First-principles data

## K2Sc2ZrTe6 (C2/m)
r2SCAN+rVV10 shifted to the HSE06 gap results
calculated absorption onset energy minus bandgap: 0.55 eV
E_onset (direct absorption, α = 10/μm): 1.65 eV
direct contribution to the absorption coefficient at 589 nm: 17 per μm
theoretical maximum power conversion efficiency of a 0.5 μm thick solar cell from direct absorption: 17.5 %

## Ag8Cl6Se (R-3)
r2SCAN shifted to the HSE06 gap results
calculated absorption onset energy minus bandgap: 0.33 eV
E_onset (direct absorption, α = 10/μm): 3.29 eV
direct contribution to the absorption coefficient at 589 nm: 2.1 per μm
theoretical maximum power conversion efficiency of a 0.5 μm thick solar cell from direct absorption: 20.0 %

## BiCuSe2 (Pnma)
r2SCAN+rVV10 shifted to the HSE06 gap results
calculated absorption onset energy minus bandgap: 0.39 eV
E_onset (direct absorption, α = 10/μm): 1.60 eV
direct contribution to the absorption coefficient at 589 nm: 36 per μm
theoretical maximum power conversion efficiency of a 0.5 μm thick solar cell from direct absorption: 21.7 %

## H2O5V2 (C2/m)
r2SCAN+U+rVV10 shifted to the HSE06 gap results
calculated absorption onset energy minus bandgap: 0.34 eV
E_onset (direct absorption, α = 10/μm): 2.77 eV
direct contribution to the absorption coefficient at 589 nm: 0.00 per μm
theoretical maximum power conversion efficiency of a 0.5 μm thick solar cell from direct absorption: 8.4 %

## sodium beryllium antimonide NaBeSb (P6_3/mmc)
r2SCAN shifted to the HSE06 gap results
calculated absorption onset energy minus bandgap: 0.65 eV
E_onset (direct absorption, α = 10/μm): 2.16 eV
direct contribution to the absorption coefficient at 589 nm: 0.00 per μm
theoretical maximum power conversion efficiency of a 0.5 μm thick solar cell from direct absorption: 12.8 %

## ternary skutterudite Ge3Ir2Se3 (R-3)
r2SCAN shifted to the HSE06 gap results
calculated absorption onset energy minus bandgap: 0.11 eV
E_onset (direct absorption, α = 10/μm): 2.50 eV
direct contribution to the absorption coefficient at 589 nm: 4.9 per μm
theoretical maximum power conversion efficiency of a 0.5 μm thick solar cell from direct absorption: 29.3 %

## In2GaAlSe6 (C2/c)
r2SCAN+rVV10 shifted to the HSE06 gap results
calculated absorption onset energy minus bandgap: 0.53 eV
E_onset (direct absorption, α = 10/μm): 2.77 eV
direct contribution to the absorption coefficient at 589 nm: 3.6 per μm
theoretical maximum power conversion efficiency of a 0.5 μm thick solar cell from direct absorption: 18.3 %

## cesium rhodium fluoride Cs3RhF7 (P4/mbm)
r2SCAN shifted to the HSE06 gap results
calculated absorption onset energy minus bandgap: 2.70 eV
E_onset (direct absorption, α = 10/μm): 4.97 eV
direct contribution to the absorption coefficient at 589 nm: 0.00 per μm
theoretical maximum power conversion efficiency of a 0.5 μm thick solar cell from direct absorption: 4.1 %

## strontium copper indium sulfide SrCuInS3 (Cmcm)
r2SCAN shifted to the HSE06 gap results
calculated absorption onset energy minus bandgap: 0.16 eV
E_onset (direct absorption, α = 10/μm): 2.56 eV
direct contribution to the absorption coefficient at 589 nm: 3.7 per μm
theoretical maximum power conversion efficiency of a 0.5 μm thick solar cell from direct absorption: 25.8 %

## Ba2FN (R-3m)
r2SCAN shifted to the HSE06 gap results
calculated absorption onset energy minus bandgap: 0.20 eV
E_onset (direct absorption, α = 10/μm): 2.98 eV
direct contribution to the absorption coefficient at 589 nm: 1.0 per μm
theoretical maximum power conversion efficiency of a 0.5 μm thick solar cell from direct absorption: 20.1 %

## Ca2STe (R-3m)
r2SCAN+rVV10 shifted to the HSE06 gap results
calculated absorption onset energy minus bandgap: 0.98 eV
E_onset (direct absorption, α = 10/μm): 3.50 eV
direct contribution to the absorption coefficient at 589 nm: 0.00 per μm
theoretical maximum power conversion efficiency of a 0.5 μm thick solar cell from direct absorption: 2.1 %

## Br8H2RbSb (P-1)
r2SCAN+rVV10 shifted to the HSE06 gap results
calculated absorption onset energy minus bandgap: 0.14 eV
E_onset (direct absorption, α = 10/μm): 2.39 eV
direct contribution to the absorption coefficient at 589 nm: 0.00 per μm
theoretical maximum power conversion efficiency of a 0.5 μm thick solar cell from direct absorption: 17.1 %